Crystal	Symmetry	Method	Result	measured
ordered Bi₂Te₁.₅Se₁.₅	No. 160	r2SCAN+rVV10	ρ 7.56 g/cm³; decomposition energy (negative if stable) 1 meV/atom; E_coh 2.95 eV per atom	-
C3 S1 Zr4	No. 194	DFT-r2SCAN	ρ 6.27 g/cm³; decomposition energy (negative if stable) 12 meV/atom; E_coh 7.34 eV per atom; electronic density of states at the Fermi level N(EF) 0.23 per eV per atom	-
Cu5 Nb4 O12	No. 12	DFT-r2SCAN	ρ 5.17 g/cm³; decomposition energy (negative if stable) 77 meV/atom; E_coh 5.77 eV per atom	-
FeGa3	P42/mnm	DFT-r2SCAN	ρ 7.08 g/cm³; decomposition energy (negative if stable) -18 meV/atom; E_coh 3.40 eV per atom	-
O5 V2	No. 87	DFT-r2SCAN	ρ 2.55 g/cm³; decomposition energy (negative if stable) 39 meV/atom; E_coh 5.80 eV per atom	O5 V2 (Pmmn): cohesive energy 5.6292 eV per atom (0 K); O5 V2 (orthorhombic, Pmmn): density 3.352 g/cm³ (298 K)
Li1 Mn1 O4	No. 63	r2SCAN+rVV10	ρ 3.04 g/cm³; decomposition energy (negative if stable) 157 meV/atom; E_coh 4.28 eV per atom	-
ordered Sc₂Te₀.₅S₂.₅	No. 12	DFT-r2SCAN	ρ 3.41 g/cm³; decomposition energy (negative if stable) 27 meV/atom; E_coh 5.36 eV per atom	-
Mg1 S4 Sb2	No. 62	DFT-r2SCAN	ρ 4.01 g/cm³; decomposition energy (negative if stable) 16 meV/atom; E_coh 3.35 eV per atom	-
MgSc2Nb4S3	I4/mmm	r2SCAN+rVV10	ρ 5.34 g/cm³; E_coh 5.71 eV per atom; electronic density of states at the Fermi level N(EF) 0.642 per eV per atom	-
Cu3 O4	No. 12	r2SCAN+U+rVV10	ρ 5.17 g/cm³; decomposition energy (negative if stable) 193 meV/atom; electronic density of states at the Fermi level N(EF) 0.06 per eV per atom	-
Ba2 O6 Ta1 Ti1	No. 225	DFT-r2SCAN	ρ 7.47 g/cm³; decomposition energy (negative if stable) -7 meV/atom; E_coh 6.70 eV per atom; electronic density of states at the Fermi level N(EF) 0.24 per eV per atom	-
Se4 W3	No. 148	r2SCAN+rVV10	ρ 9.66 g/cm³; E_coh 5.51 eV per atom; electronic density of states at the Fermi level N(EF) 0.544 per eV per atom	-